First-principles data

Q: What does PBEsol give for LaRhGa3 (I4mm)?
A: The lowest optical phonon frequency at Γ (imaginary shown as negative) is 68.41 cm^-1.

Task: estimate the MACE-MPA-0 (machine-learned potential) result for Ti4Mo (P21/m).
Answer: lowest optical phonon frequency at Γ (imaginary shown as negative) 56.63 cm^-1

Task: estimate the PBEsol result for Sc3Ru2Co (P4/mmm).
Answer: lowest optical phonon frequency at Γ (imaginary shown as negative) 90.59 cm^-1

Task: estimate the PBEsol result for Pd8AuSn6 (R-3).
Answer: lowest optical phonon frequency at Γ (imaginary shown as negative) 16.48 cm^-1